First-principles data

PET-OMat-S+D3(BJ) (machine-learned potential) predicts that the (112̄0) facet of rhombohedral hafnium platinum nickel silicide Hf₂PtNiSi₂ (R3m) (8.3 Å film) has a γ_surf of 2.52 J m⁻².

r²SCAN+rVV10 gives the (0001) surface of Pt3In (P63/mmc) (11.5 Å film) a γ_surf of 1.78 J m⁻².

DFT (PBEsol) predicts that the (110) surface of Nb2Mo2CN3 (P2/m) (7.6 Å film) has a γ_surf of 2.57 J m⁻².

PET-OMAD-S (machine-learned potential) gives the (001) facet of monoclinic tungsten phosphide W₂P₃ (C2/m) (7.6 Å film) a γ_surf of 1.90 J m⁻².

r2SCAN meta-GGA predicts that the (001) surface of Li2AuSn2 (I41/amd) (4.9 Å film) has a γ_surf of 0.87 J m⁻².

r2SCAN meta-GGA predicts that the (110) surface of TaIr (P4/mmm) (8.1 Å film) has a γ_surf of 3.18 J m⁻².

PET-OMat-S (machine-learned potential) gives the (0001) facet of hexagonal intermetallic NbNi₃ (P6₃/mmc) (6.4 Å film) a γ_surf of 2.04 J m⁻².

rigid-ion Morse (force field) predicts that the (112̄0) facet of trigonal SnGeSiO₆ (P312) (4.8 Å film) has a γ_surf of 1.68 J m⁻².

r2SCAN meta-GGA predicts that the (100) surface of Ba3SiCl2 (Immm) (7.0 Å film) has a γ_surf of 0.56 J m⁻².

r²SCAN+SOC gives the (110) facet of tetragonal intermetallic La₃Ag₂Zn (P4/mmm) (5.3 Å film) (remark: doubtful: it includes the strain energy of another functional's geometry) a γ_surf of 0.87 J m⁻².

HSE06 hybrid DFT predicts that the (010) surface of HfNb3CN2 (Imm2) (11.1 Å film) (remark: doubtful: it includes the strain energy of another functional's geometry) has a γ_surf of 1.76 J m⁻².

optB86b-vdW gives the (010) facet of monoclinic KCN (Cc) (10.9 Å film) (remark: doubtful: it includes the strain energy of another functional's geometry) a γ_surf of 0.29 J m⁻².

TM predicts that the (111) surface of TaH2 (Fm-3m) (10.4 Å film) has a γ_surf of 1.34 J m⁻².

DFT (PBEsol) predicts that the (100) facet of tetragonal intermetallic LaRhGa₃ (I4mm) (4.3 Å film) has a γ_surf of 1.29 J m⁻².

PBEsol+U predicts that the (010) facet of monoclinic niobium vanadium oxide NbVO₅ (P2₁/m) (9.2 Å film) (remark: doubtful: it includes the strain energy of another functional's geometry) has a γ_surf of 0.76 J m⁻².

SCAN+rVV10 predicts that the (110) facet of tetragonal intermetallic MoPt₈ (I4/mmm) (11.8 Å film) (remark: doubtful: it includes the strain energy of another functional's geometry) has a γ_surf of 2.15 J m⁻².